rev-vdW-DF2 run on an adlayer of NH on Al-terminated NiAl(100), 1.0 nm² cell (remark: the surface itself rearranges; lies above a mixture of thinner and denser layers in rev-vdW-DF2) finished: work function (4.0 per nm²) = 3.15 eV, mean Bader charge per adsorbate (4.0 per nm²) = -1.67 e
r2SCAN+rVV10 run on pseudomorphic Ni on monolayer h-BN, θ = 3 ML finished: work function = 4.86 eV, shortest distance from the first layer to substrate N = 2.14 Å, Bader charge per atom of the first layer = 0.03 e, magnitude of the top layer's Hirshfeld spin moment per atom = 0.83 μB, top layer's d-band centre relative to the Fermi level = -1.82 eV
rev-vdW-DF2 run on CH3O adlayer on Al-terminated Al3Ta(110), slab cell with a surface area of 1.4 nm² finished: work function (5.7 per nm²) = 2.88 eV, mean Bader charge per adsorbate (5.7 per nm²) = -0.96 e, work function (7.2 per nm²) = 2.76 eV, mean Bader charge per adsorbate (7.2 per nm²) = -0.96 e, work function (8.6 per nm²) = 2.62 eV, mean Bader charge per adsorbate (8.6 per nm²) = -0.95 e
RPBE//r2SCAN+rVV10 run on F adsorbed on clean RuAl(110), coverage 4.0 nm⁻², 1.00 nm² slab cell (remark: a rebuilt layer, which a real surface needn't reach; r2SCAN+rVV10 missed its lab check on level shifts; r2SCAN+rVV10's magnetism here may be an artefact) finished: work function = 4.94 eV, change in work function from the unmodified surface = 0.36 eV
r²SCAN run on Al in Fm-3m, suspended 0.75 nm diameter [111]-oriented nanowire, 19 atoms/cell (remark: this method missed its lab check on elements' work functions) finished: work function = 4.16 eV
r2SCAN+rVV10 run on pseudomorphic Ir on a WS2 monolayer, θ = 2 ML finished: work function = 5.07 eV, shortest distance from the first layer to substrate S = 2.31 Å, Bader charge per atom of the first layer = 0.11 e, magnitude of the top layer's Hirshfeld spin moment per atom = 0.99 μB, top layer's d-band centre relative to the Fermi level = -1.90 eV
rev-vdW-DF2 run on Cl adlayer on the Si-terminated TaSi2(10-12) surface, slab cell with a surface area of 1.53 nm² finished: work function (5.2 per nm²) = 4.99 eV, mean Bader charge per adsorbate (5.2 per nm²) = -0.70 e, work function (6.5 per nm²) = 5.34 eV, mean Bader charge per adsorbate (6.5 per nm²) = -0.69 e
rev-vdW-DF2 run on CH3O(ads) layer on ScSi(010) (Sc/Si-term., c < a < b), slab cell with a surface area of 1.16 nm² (remark: the surface itself rearranges; the program warned about an electronic state) finished: work function (7.7 per nm²) = 3.31 eV, mean Bader charge per adsorbate (7.7 per nm²) = -0.67 e, work function (8.6 per nm²) = 3.46 eV, mean Bader charge per adsorbate (8.6 per nm²) = -0.65 e
r2SCAN+rVV10 run on pseudomorphic Re on a WSe2 monolayer, θ = 3 ML finished: work function = 4.53 eV, shortest distance from the first layer to substrate Se = 2.49 Å, Bader charge per atom of the first layer = 0.04 e, magnitude of the top layer's Hirshfeld spin moment per atom = 0.77 μB, top layer's d-band centre relative to the Fermi level = -0.97 eV
rev-vdW-DF2 run on adlayer of Me-amd on Al-terminated θ-CuAl2(001), 1.83 nm² cell, Me-amd: N,N'-dimethylacetamidinate finished: work function (2.2 per nm²) = 2.29 eV, mean Bader charge per adsorbate (2.2 per nm²) = -1.00 e, work function (2.7 per nm²) = 2.24 eV, mean Bader charge per adsorbate (2.7 per nm²) = -1.27 e, work function (3.3 per nm²) = 1.86 eV, mean Bader charge per adsorbate (3.3 per nm²) = -1.00 e
r2SCAN+rVV10 run on bare Ru(0001), inhibitor layer of acetylacetone (enol) (bound by Hacac → C5H7O2* + ½ H2), 1.57 nm² cell, 0.6 molecules per nm² finished: work function = 4.50 eV
r²SCAN run on CoSi2 in Fm-3m, suspended 0.46 nm diameter [110]-oriented nanowire, 5 atoms per unit cell, composition Co2Si3 (remark: this method missed its lab check on elements' work functions; magnetic here, unlike the bulk, perhaps spuriously) finished: work function = 4.37 eV
PBEsol on rescaled r2SCAN geometries run on Au in Fm-3m, substrate-free layer, 0.41 nm thick, parallel to the (100) plane, 2 monolayers (remark: this method missed its lab check on elements' work functions) finished: work function = 5.42 eV
rev-vdW-DF2 run on AlCl adlayer on the Rh(111) surface, slab cell with a surface area of 1.01 nm² (remark: lies above a mixture of thinner and denser layers in rev-vdW-DF2) finished: work function (7.0 per nm²) = 5.02 eV, mean Bader charge per adsorbate (7.0 per nm²) = 1.14 e
RPBE on rescaled r2SCAN geometries run on PtAl in P213, suspended 1.58 nm diameter [100]-oriented nanowire, 66 atoms per unit cell, composition Al33Pt33 (remark: this method missed its lab check on elements' work functions) finished: work function = 4.44 eV
r2SCAN+rVV10 run on epitaxial V strained to the in-plane lattice of Ir(100), θ = 3 ML finished: work function = 3.70 eV, shortest distance from the first layer to substrate Ir = 2.58 Å, magnitude of the top layer's Hirshfeld spin moment per atom = 1.79 μB, top layer's d-band centre relative to the Fermi level = 0.62 eV
rev-vdW-DF2 run on Cl adlayer on the Si-terminated NbSi2(10-12) surface, slab cell with a surface area of 1.53 nm² (remark: the surface itself rearranges; may be far too high, as forms that rebuild the surface were set aside) finished: work function (12.4 per nm²) = 5.58 eV, mean Bader charge per adsorbate (12.4 per nm²) = -0.65 e
rev-vdW-DF2 run on an adlayer of atomic N on Si-terminated hexagonal MoSi2(10-11), 1.07 nm² cell (remark: the surface itself rearranges) finished: work function (14.1 per nm²) = 5.29 eV, mean Bader charge per adsorbate (14.1 per nm²) = -2.11 e
r2SCAN+rVV10 run on pseudomorphic Ta on bare TaC(100), 1 monolayer finished: work function = 4.44 eV, shortest distance from the first layer to substrate C = 2.06 Å, Bader charge per atom of the first layer = 0.37 e, magnitude of the top layer's Hirshfeld spin moment per atom = 0.00 μB, top layer's d-band centre relative to the Fermi level = 0.93 eV
RPBE//r2SCAN+rVV10 run on (111)-oriented copper with a clean surface, 0.66 nm² slab cell finished: work function = 4.66 eV
rev-vdW-DF2 run on adlayer of CoCp on Co(0001), slab cell with a surface area of 0.85 nm² finished: work function (1.2 per nm²) = 4.43 eV, mean Bader charge per adsorbate (1.2 per nm²) = 0.09 e, work function (3.5 per nm²) = 4.01 eV, mean Bader charge per adsorbate (3.5 per nm²) = -0.17 e, work function (4.7 per nm²) = 3.94 eV, mean Bader charge per adsorbate (4.7 per nm²) = -0.24 e
rev-vdW-DF2 run on F adlayer on the Al-terminated Al3Ti(110) surface, slab cell with a surface area of 1.4 nm² finished: work function (0.7 per nm²) = 4.34 eV, mean Bader charge per adsorbate (0.7 per nm²) = -0.99 e
RPBE on rescaled PBEsol geometries run on CoAl in Pm-3m, substrate-free layer, 2.99 nm thick, parallel to the (110) plane, 15 monolayers (remark: this method missed its lab check on elements' work functions) finished: work function = 4.73 eV
r2SCAN+rVV10 run on epitaxial W strained to the in-plane lattice of Ag(111), overlayer coverage Θ = 1 monolayer finished: work function = 5.85 eV, shortest distance from the first layer to substrate Ag = 2.87 Å, Bader charge per atom of the first layer = 0.14 e, magnitude of the top layer's Hirshfeld spin moment per atom = 0.00 μB, top layer's d-band centre relative to the Fermi level = 0.16 eV
rev-vdW-DF2 run on CN/δ-Ni2Si(100), Ni-terminated surface (lattice constants c > a > b), slab cell with a surface area of 1.05 nm² finished: work function (1.0 per nm²) = 5.44 eV, mean Bader charge per adsorbate (1.0 per nm²) = -0.62 e, work function (1.9 per nm²) = 5.90 eV, mean Bader charge per adsorbate (1.9 per nm²) = -0.60 e, work function (2.9 per nm²) = 6.12 eV, mean Bader charge per adsorbate (2.9 per nm²) = -0.58 e
rev-vdW-DF2 run on O adatom layer on Al3Sc(111) terminated by both Al and Sc atoms, slab cell with a surface area of 1.16 nm² (remark: may be far too high, as forms that rebuild the surface were set aside) finished: work function (14.6 per nm²) = 5.06 eV
r²SCAN run on NbAs in I41md, suspended 0.62 nm diameter [100]-oriented nanowire, 6 atoms per unit cell, composition Nb3As3 (remark: this method missed its lab check on elements' work functions) finished: work function = 4.29 eV
rev-vdW-DF2 run on an adlayer of SiH3 on Si/Ti-terminated Ti5Si3(0001), 1.44 nm² cell (remark: the surface itself rearranges) finished: work function (6.9 per nm²) = 4.65 eV, mean Bader charge per adsorbate (6.9 per nm²) = -0.39 e, work function (8.3 per nm²) = 5.11 eV, mean Bader charge per adsorbate (8.3 per nm²) = -0.26 e
r2SCAN+rVV10 run on pseudomorphic Cu on monolayer h-BN, 2 monolayers finished: work function = 4.95 eV, shortest distance from the first layer to substrate N = 3.19 Å, Bader charge per atom of the first layer = 0.00 e, magnitude of the top layer's Hirshfeld spin moment per atom = 0.00 μB, top layer's d-band centre relative to the Fermi level = -2.60 eV
r2SCAN+rVV10 run on epitaxial Pd strained to the in-plane lattice of Ir(100), θ = 2 ML finished: work function = 5.14 eV, shortest distance from the first layer to substrate Ir = 2.73 Å, Bader charge per atom of the first layer = 0.04 e, magnitude of the top layer's Hirshfeld spin moment per atom = 0.00 μB, top layer's d-band centre relative to the Fermi level = -1.82 eV
r2SCAN+rVV10 run on epitaxial Zn strained to the in-plane lattice of Cu(110), θ = 2 ML finished: work function = 4.57 eV, shortest distance from the first layer to substrate Cu = 2.57 Å, Bader charge per atom of the first layer = 0.06 e, magnitude of the top layer's Hirshfeld spin moment per atom = 0.00 μB
GGA-PBEsol run on Pt in Fm-3m, substrate-free layer, 1.11 nm thick, parallel to the (110) plane, 8 monolayers (remark: this method missed its lab check on elements' work functions) finished: work function = 5.40 eV